Crystal; System; Functional; Remark; out-of-plane polar offset Δz(cation–anion) at cation plane 8 [Å]
a shorted capacitor of wurtzite AlN (0001) between W(110) electrodes; 8 cation planes thick, bcc W strained to fit the film, abrupt single-domain model, polarized from bottom to top, with one N vacancy in the layer of cation plane 5 from the bottom, one per 42 Å², neutral cell, planes counted from the interface that the polarization points away from; r2SCAN+rVV10; not checked against measurements; 0.69
wurtzite Al0.67Sc0.33N(0001) thin-film capacitor with its top and bottom Mo(110) electrodes shorted together; 8 cation planes thick, ordered alloy with zigzag chains of the rarer cation, bcc Mo strained to fit the film, abrupt single-domain model, with 1 N removed and 1 O added for each outermost cation at its top interface, polarized away from the top interface, planes counted from the interface that the polarization points away from; r2SCAN+rVV10; not checked against measurements; 0.55